Formula & Symmetry & System & Theory & Remark & Result \\
\hline
AlSb & F-43m, #216 & tin replacing aluminum, charge +1 & hybrid DFT (HSE06) & - & on-site IFC of Sn (isotropic) 9.5 eV/Å² \\
hydroxylated monoclinic ZrO2(-111), with 4.5 bridging OH per nm² & - & HfCl4 adsorbed on a full inhibitor layer of trimethoxy(propyl)silane (bound by Si(nPr)(OMe)3 + H* → SiC5H13O2* + CH4O; 2.3 per nm²), 1.33 nm² cell, gas at 10 Pa & transition-state theory on rev-vdW-DF2//r2SCAN+rVV10 & not checked against measurements; with estimated vibrations & log10(equilibrium coverage) of the molecularly adsorbed species at 250 °C, as a fraction of sites and with reactions neglected -10.3 \\
a shorted capacitor of polar (Pca21) ZrO2 (001) between Ni-ended NiSi2(001) electrodes & - & 8 cation planes thick, fluorite-type NiSi2 strained to fit the film, abrupt single-domain model, polarization counted from cubic fluorite & self-consistent HSE06 on r2SCAN+rVV10 geometries & not checked against measurements; the electrode is strained by up to 5.8%; a hybrid is unreliable in the metal & out-of-plane electric field in the film (negative when opposite to the polarization) -0.5 MV/cm \\
amorphous In-Ga oxide (In:Ga = 1:1) & - & O atom (bonded to 1 In and 2 Ga; 2.54 Å from the defect) at an O vacancy holding one H (charge -1; as H on metal; the missing O was bonded to 1 In and 2 Ga; nearest metals In at 1.5 Å, Ga at 1.7 Å, Ga at 2.7 Å, Ga at 3.5 Å and In at 3.7 Å) & DFT (r2SCAN) & such values missed their lab check; a learned potential made the glass; metals trap two of the electrons, and in HSE06 such forms are almost never as stable as charge +1 & C_Q (e²qQ/h) of ¹⁷O 5.45 MHz; asymmetry parameter η of the electric field gradient tensor 0.48 \\
the gas-phase oxidative addition CoCp(CO) + CH3CH2I → Co(C2H5)CpI(CO) & - & - & r2SCAN-D4//ωB97X-D3(BJ) & the same calculation in ωB97M-V missed its lab check on activation energies; backside and radical paths weren't searched & enthalpy of activation at 298 K (triplet pathway, from separated reactants) 23.6 kJ/mol \\
regular In-O bond near the a-HfO2/a-InGaZn4O7 interface & - & 0.7 Å into the amorphous InGaZn4O7 from interface 2, total charge 0, reaction: among the atoms of In-O + H2O, a step that breaks Zn-O, O-Hf, Hf-O, Hf-O and O-H and forms In-O, Zn-O, Hf-O and O-H & hybrid DFT (HSE06) & one path at one site in one model; a more direct path may be much lower; not checked against measurements & energy barrier from the initial state to the transition state 0.56 eV; activation energy of the reverse reaction 0.44 eV \\
PbZrO3 & Pbam & Sn on Pb's site, on the 4g site with 4 O neighbours at a mean 2.50 Å & r2SCAN with HSE06 band edges & a charge may not be stable; the carriers may be the host's own & lowest stable charge state q -2 e \\
the aqueous cleavage of the Ge-O bond of GeF3-OGe(OH)3 (a cluster model of GeO2) by H2O2 (keeping its O-O bond) & - & 3 further explicit waters, etchant at 1 mol/L, associative path & LC-ωPBE-D3(BJ)/SMD//B3LYP-D4 & this method missed its lab check & Gibbs free energy of the reactant complex relative to the separated reactants at 25 °C 30.2 kJ/mol; free-energy difference at 25 °C (first intermediate, an adduct, minus separated reactants) -2.4 kJ/mol; ΔG of the second intermediate vs. separated reactants (adduct, 25 °C) -5.7 kJ/mol; Gibbs free energy of TS3 (Ge-O bond formation) relative to the separated reactants at 25 °C 3.6 kJ/mol; free energy of adduct intermediate IM3 with respect to the isolated reactants at 25 °C -10.7 kJ/mol; ΔG of adduct intermediate IM4 with respect to the separate reactants at 25 °C -29.4 kJ/mol \\
cation-deficient wurtzite AlN with 2.08% of cation sites vacant to compensate Si on 6.25% of cation sites & - & (0001) film at +1% biaxial strain, one quasi-random Al44Si3N48 cell & r2SCAN+rVV10 & this method missed its lab check & electromechanical coupling factor kt² 9.1 % \\
Σ3 (111)[1-10] symmetric tilt grain boundary in CsCl-type IrAl & - & - & r2SCAN + Landauer transport & this method missed its lab check on pure metals' clean boundaries; may not be converged & RA 9.51 fΩ m²; mean electron reflectivity 74.7 %; ballistic Landauer conductance per unit area 0.07853 ×10¹⁵ S/m² \\
bare Cu(111) versus methylated amorphous SiO2 (a model of SiOCH), with 2.8 Si-CH3 and 1.4 OH per nm² & - & initial uptake of (2,4-dimethylpentadienyl)(ethylcyclopentadienyl)ruthenium after the inhibitor (dimethylamino)trimethylsilane (100 Pa; a layer with a one-molecule gap in each cell wherever it stays, which leaves SiOCH with none), precursor at 10 Pa & transition-state theory on rev-vdW-DF2//r2SCAN+rVV10 (no better than guessing on published processes) & this method missed its lab check on sticking probabilities; first steps on ideal surfaces, not a film's selectivity; one patch of a glass that a learned potential made; the limits are for a further step that takes 1 s or no time; the slab may have a lower form; this approach missed its lab check on selectivity; uptake on Cu(111) may be too high; uptake on SiOCH may be too low & lower bound on the base-10 logarithm of the uptake rate on Cu(111) relative to SiOCH at 150 °C 4.3; maximum log10 ratio of uptake rates, Cu(111) over SiOCH, at 150 °C (upper bound) 5.8 \\
Si28B6P4O75 model of BPSG with three B and two P for every 14 Si & - & reaction P-O + NH3 → P-NH2 + H-O of one molecule with one P-O bond, at one 1.58 Å bond picked as typical, with the attacked P bonded to 4 O, and the leaving O to 1 B and 1 P at an angle of 140° to the bond & rev-vdW-DF2 on r2SCAN+rVV10 geometries & the same calculation in r2SCAN+rVV10 missed its lab check on reaction energies; the glass is a bond-switching model; other bonds change too & net reaction energy E_rxn (reference: molecule in vacuum and empty glass matrix, negative values favorable) -0.07 eV \\
amorphous In-Ga-Zn-O (In:Ga:Zn = 2:1:1) & - & O atom (neighbours Zn at 2.00 Å (which has 4 O), Zn at 2.04 Å (4 O), In at 2.07 Å (4 O), In at 2.43 Å (5 O); 3.27 Å from the defect) at an O vacancy (charge +1; the missing O was bonded to 2 In and 2 Zn; nearest metals In at 2.1 Å, Zn at 2.2 Å, In at 2.3 Å, Zn at 2.5 Å and Zn at 3.5 Å) & HSE06 on r2SCAN geometries & a learned potential made the glass; it may ionize in a larger cell; this form is never the stable one in HSE06 & s contribution to the local spin moment in the PAW sphere 0.006 electrons; p spin population ρp inside the atom's PAW sphere 0.063 electrons \\
amorphous In-Zn oxide (In:Zn = 1:1) & - & O atom (bonded to 4 In; 3.47 Å from the defect) at an O vacancy (charge 0; the missing O was bonded to 3 In; nearest metals In at 1.8 Å, In at 1.9 Å, In at 2.7 Å, Zn at 3.0 Å and Zn at 3.3 Å) & LAK on r2SCAN geometries & such values missed their lab check; a learned potential made the glass & C_Q (e²qQ/h) of ¹⁷O -1.88 MHz \\
the reaction RhCl(PF3)* → RhCl* + PF3* on Rh(111) precovered with 6.0 O per nm² & - & 1.01 nm² cell & optB88-vdW//rev-vdW-DF2 & the same calculation in rev-vdW-DF2 missed its lab check on clean surfaces' barriers; the barrier may be too high, as the path starts above the reactants' lowest state; the layer rearranges into a higher form than its reference, and a lower one may exist; the barrier may be too low, as DFT didn't follow the whole path & reaction barrier measured from the adsorbed reactant 0.97 eV; reverse barrier height, Eb,rev, from products at infinite separation on the surface 1.41 eV; ΔEa,app (covered − clean), with gas-phase reference states 1.33 eV \\
gas-phase ligand-exchange reaction TaI5 + Al(CH3)3 → Ta(CH3)I4 + Al(CH3)2I & - & - & collision theory for hard spheres 5 Å across & not checked against measurements; no saddle was found, and the real rate may be far lower; one step's saddle wasn't found in DFT & upper limit to log₁₀ k at 100 °C (high-pressure limit, k in cm³ molecule⁻¹ s⁻¹) -9.6; upper limit to log₁₀ k at 200 °C (high-pressure limit, k in cm³ molecule⁻¹ s⁻¹) -9.5; upper limit to log₁₀ k at 300 °C (high-pressure limit, k in cm³ molecule⁻¹ s⁻¹) -9.5; upper limit to log₁₀ k at 400 °C (high-pressure limit, k in cm³ molecule⁻¹ s⁻¹) -9.4 \\